S on Si's site next to Se on Si's site in diamond cubic Si (Fd-3m) (charge +1, spin 1/2, about C3v symmetry) was studied in HSE (remark: probably depends on the cell's size; sensitive to the k-mesh), where its sum of S atomic spin populations equals 0.02 electrons, its sum of Se atomic spin populations equals 0.02 electrons and its sum of Si atomic spin populations equals 0.96 electrons.